Calculated properties

| formula | system | theory | remark | result |
|---|---|---|---|---|
| non-crystalline In-Zn oxide of metal composition In:Zn = 1:3 | O atom (bonded to 1 In and 3 Zn; 3.33 Å from the defect) at an O vacancy (charge 0; the missing O was bonded to 1 In and 3 Zn; nearest metals Zn at 1.7 Å, Zn at 1.8 Å, In at 2.0 Å, Zn at 2.4 Å and In at 3.3 Å) | LAK on r²SCAN geometries | such values missed their lab check; a learned potential made the glass | nuclear quadrupole coupling constant C_Q of ¹⁷O 1.82 MHz |
| amorphous-phase InGaZnO4 | O atom (bonded to 2 In and 1 Ga; to 2 In, 1 Ga and 1 Zn without the defect; 2.88 Å from the defect) at an O vacancy holding one H (charge +1; as H on metal; the missing O was bonded to 1 In, 2 Ga and 1 Zn; nearest metals Zn at 2.0 Å, Ga at 2.2 Å, In at 2.3 Å, Zn at 3.3 Å and Ga at 3.4 Å) | DFT-r2SCAN | such values missed their lab check; a learned potential made the glass; includes a lasting rearrangement of the glass; the sign means little, as η is near 1 | nuclear quadrupole coupling constant C_Q of ¹⁷O -2.34 MHz; asymmetry parameter of the nuclear quadrupole interaction 0.90 |
| amorphous oxide with a metal composition of In:Ga:Zn = 3:1:1 | O atom (bonded to 3 In; 3.35 Å from the defect) at interstitial H (charge -1; as H on metal; nearest metals In at 2.0 Å, In at 2.0 Å, In at 2.8 Å, In at 2.9 Å and In at 3.0 Å) | LAK on r²SCAN geometries | such values missed their lab check; a learned potential made the glass; usually not the lowest form at this charge; includes a lasting rearrangement of the glass | nuclear quadrupole coupling constant C_Q of ¹⁷O 4.85 MHz |
| amorphous oxide with a metal composition of In:Ga:Zn = 3:1:2 | O atom (bonded to 2 In, 1 Ga and 1 Zn at 1.88 to 2.19 Å), undefected host, quenched structure no. 7 | LAK on r²SCAN geometries | such values missed their lab check; a learned potential made the glass | nuclear quadrupole coupling constant C_Q of ¹⁷O 2.25 MHz |
| non-crystalline In-Ga oxide of metal composition In:Ga = 1:1 | O atom (bonded to 2 In and 2 Ga at 1.82 to 2.45 Å), undefected host, quenched structure no. 1 | DFT-r2SCAN | such values missed their lab check; a learned potential made the glass | nuclear quadrupole coupling constant C_Q of ¹⁷O -2.84 MHz; asymmetry parameter of the nuclear quadrupole interaction 0.61 |
| non-crystalline In-Ga oxide of metal composition In:Ga = 1:2 | O atom (bonded to 2 In and 1 Ga; 2.70 Å from the defect) at an O vacancy holding two H (charge +2; as one H on metal and a hydroxyl; the missing O was bonded to 1 In and 2 Ga; nearest metals Ga at 1.8 Å, In at 2.1 Å, Ga at 2.2 Å, In at 3.3 Å and Ga at 3.6 Å) | LAK on r²SCAN geometries | such values missed their lab check; a learned potential made the glass; the structure isn't a minimum in HSE06 | nuclear quadrupole coupling constant C_Q of ¹⁷O 4.52 MHz |
| non-crystalline In-Ga oxide of metal composition In:Ga = 1:5 | O atom (bonded to 2 In and 2 Ga at 1.94 to 2.41 Å), undefected host, quenched structure no. 1 | r²SCAN with semicore states | such values missed their lab check; a learned potential made the glass | nuclear quadrupole coupling constant C_Q of ¹⁷O -1.51 MHz |
| amorphous oxide with a metal composition of In:Ga:Zn = 1:3:6 | O atom (bonded to 2 In and 2 Zn; 3.22 Å from the defect) at an O vacancy holding one H (charge -1; as H on metal; the missing O was bonded to 2 In, 1 Ga and 1 Zn; nearest metals In at 2.0 Å, Zn at 2.0 Å, Ga at 2.5 Å, In at 2.6 Å and Zn at 3.1 Å) | DFT-r2SCAN | such values missed their lab check; a learned potential made the glass; the structure isn't a minimum in HSE06; metals trap two of the electrons, and in HSE06 such forms are almost never as stable as charge +1; includes a lasting rearrangement of the glass | nuclear quadrupole coupling constant C_Q of ¹⁷O -0.70 MHz; asymmetry parameter of the nuclear quadrupole interaction 0.52 |